Computed values

Task: estimate the HSE06-D3(BJ) on r2SCAN+rVV10 geometries result for one Ne atom on free-standing monolayer 1H-WS2 with two S vacancies, one in each face and as close as they can be (in the physisorbed state).
Answer: theoretical Γ–Γ electronic gap with 79 membrane atoms per supercell 1.83 eV

Q: What does CCSD(T)//ωB97X-D3(BJ) give for the metathesis reaction WOCl4 + SiH2Cl2 → WH(O)Cl3 + SiHCl3 in the gas phase (remark: not checked against measurements; its basis overbinds saddles with such heavy atoms, so the barrier is probably too low)?
A: The activation enthalpy ΔH‡ at 298 K for the singlet pathway from isolated reactants is 72.8 kJ mol⁻¹.

Task: estimate the r²SCAN result for SiC (polytype 3C, space group F-43m, dopant Sb, Si-site dopant occupancy 3.12%, concentration 1.5×10²¹ cm⁻³) (periodically repeated neutral dopants, lattice constants fixed at the undoped r2SCAN values, no SOC) (remark: not checked against measurements).
Answer: host-core-aligned shift of the valence band maximum (VBM) with doping -0.064 eV, fraction of spectral weight preserved at the valence band edge 99 %, Sb share of the VB edge 1.5 %, host-core-aligned shift of the conduction band minimum (CBM) with doping -0.084 eV, unfolded spectral weight of the conduction band minimum 99 % and Sb character at the bottom of the conduction band 8.1 %

Q: What does transition-state theory on rev-vdW-DF2//r2SCAN+rVV10 give for the reaction [C5H4N]* + Ru(tmm)(CO)3 → [C5H4N]Ru(tmm)(CO)2* + CO (Ru(tmm)(CO)3 = tricarbonyl(trimethylenemethane)ruthenium) at a full inhibitor layer of pyridine (bound by pyridine → C5H4N* + ½ H2; 4.7 per nm²) on bare W(110) (1.48 nm² cell, gas at 10 Pa) (remark: not checked against measurements; from a constrained structure, not a true saddle; other bonds change too; with estimated vibrations)?
A: The common logarithm of the forward reaction rate coefficient (per second, from the adsorbed state) at 250 °C is -17.0.

Task: estimate the r2SCAN with HSE06 band edges result for Sb on Si's site in β-Si3N4 (P63/m) (remark: this method missed its lab check).
Answer: maximum stable charge state, q_max 1 e and lowest thermodynamically stable charge state -3 e

Task: estimate the HSE06 on r2SCAN geometries result for a Zn atom (bonded to 4 O at 1.89 to 2.07 Å) in amorphous InGaZnO4 (sample 3, generated by quenching, no defect introduced) (remark: such values missed their lab check; a learned potential made the glass).
Answer: ⁶⁷Zn quadrupolar coupling constant C_Q -25.8 MHz

Task: estimate the LC-ωPBE-D3(BJ)/SMD//B3LYP-D4 result for H2SO4-mediated Si–O bond scission in the SiO2 model cluster Si(OH)2F-OSiH3 in water (extra explicit H2O: 3, etchant: 1 mol/L, preassociated, mechanism: associative) (remark: this method missed its lab check).
Answer: G(product complex) − G(separated reactants) at 25 °C 47.4 kJ mol⁻¹

Q: What does PBEsol ΔSCF on r2SCAN geometries give for an oxygen–silicon defect pair (O_i–Si_Hf) in ordered Hf0.5Zr0.5O2 (No. 7) (polar orthorhombic phase, Hf and Zr in alternate (001) planes, charge -2, on the O site with 2 Hf at 2.04 to 2.13 Å and 1 Zr at 2.17 Å and the O site with 2 Zr at 2.03 to 2.16 Å and 1 Hf at 2.13 Å, atom: Hf with 8 O at 2.05 to 2.34 Å, 2.2 Å from the defect) (remark: such values missed their lab check, which had only other elements; the frozen core may make Hf's shifts 10 to 20% too large)?
A: The EB(Hf 4f) − EB(Hf 4f, perfect crystal) is -0.43 eV.

Task: estimate the r2SCAN on HSE06 geometries result for a vacancy–nitrogen defect pair (V_O–N_O) in monoclinic Ga2O3 (charge 0, spin 1/2, on the O site with 3 Ga at a mean 1.91 Å and the O site with 4 Ga at a mean 2.01 Å, about Cs symmetry, nucleus: O with 3 Ga at 1.83 to 1.94 Å, 4.3 Å from the atom with the most spin) (remark: this charge is never the stable one; in a test radical the isotropic part was over 25% off the all-electron value).
Answer: ¹⁷O isotropic hyperfine coupling constant -10.6 MHz and anisotropic part b of the ¹⁷O hyperfine interaction (A∥ = a_iso + 2b) -0.51 MHz

Q: What does rev-vdW-DF2 give for the reaction MoCp(CO)2(NO)* → Mo(cyclo[CCHCHCHCH])(CO)2(NO)* + H* on Mo(111) (remark: this method puts whole depositions too far uphill)?
A: The ΔE_rxn (species adsorbed separately) is 0.32 eV.

Q: What does GGA-PBEsol give for the band of the Ge-C stretch of CH3 bonded to Ge (mixed with the motion of the slab's own bonds; one mode per cell) at the reacting site after the step SiH3CH3(g) → SiH3* + CH3* (at the two atoms of one dimer (bare Ge and bare Ge)) on otherwise H-passivated Si(001)-(2×1) surface (cell area 2.4 nm²) (remark: the product may have lower forms)?
A: The mean internuclear distance r of the bonds taking part in the stretch is 1.966 Å.

Q: What does B2GP-PLYP-D3(BJ)//ωB97X-D3(BJ) give for the electron-induced loss of a singly charged hydrogen cation from gas-phase AlH2Br leaving neutral AlHBr and 2 free electrons (remark: not checked against measurements)?
A: The thermochemical threshold Eth(0 K) is 17.02 eV.

Q: What does LAK on r2SCAN geometries give for InGaZnO4 (space group R3m) doped with 1.4×10²¹ cm⁻³ H on 2.78% of the O sites (crystal with Ga and Zn in separate layers, periodic array of neutral dopants, site beside 1 Ga and 3 Zn, at the undoped r2SCAN lattice, site symmetry m, no spin-orbit coupling) (remark: not checked against measurements)?
A: The host-core-aligned shift of the valence band maximum (VBM) with doping is -0.128 eV, the fraction of spectral weight preserved at the valence band edge is 79 %, the H share of the VB edge is 0.0 %, the host-core-aligned shift of the conduction band minimum (CBM) with doping is 0.174 eV, the unfolded spectral weight of the conduction band minimum is 92 % and the H character at the bottom of the conduction band is 2.1 %.

Q: What does ωB97M-V//ωB97X-D3(BJ) give for the Cl⁻ + HfCl3 dissociation channel of isolated HfCl4⁻ (remark: not checked against measurements)?
A: The E_diss at 0 K is 2.81 eV.

Task: estimate the HSE06 ΔSCF on r2SCAN+rVV10 geometries result for a surface O atom (bonded to Al, and to Si of the adsorbate; accepting an H bond from O; 0.3 Å above the adsorbate-free surface's top heavy atom) beside the adsorbed product of the step O-H* + SiCl4 → O-SiCl3* + HCl on hydroxylated α-Al2O3(0001), with 15.3 bridging OH per nm² (coverage 0.73 per nm²) (remark: its lab check passed, but had no case like this; the product may have lower forms).
Answer: O 1s core-electron binding energy (CEBE) from the adsorbate-free substrate's vacuum level on a scale anchored to one measured line 535.44 eV and EB(O 1s) − EB(substrate O 1s) 1.28 eV

Q: What does ωB97X-D3(BJ) give for the protolytic cleavage of a ligand from MoCl4 by (CH3)2NNH2 yielding Mo(CH3N(CH3)NH)Cl3 and HCl in the gas phase?
A: The standard entropy of activation at 298 K (p° = 1 bar) on the triplet surface with respect to infinitely separated reactants is -183.1 J/(mol K) and the zero-point energy contribution to the activation enthalpy relative to the separated reactants on the triplet pathway is -4.9 kJ mol⁻¹.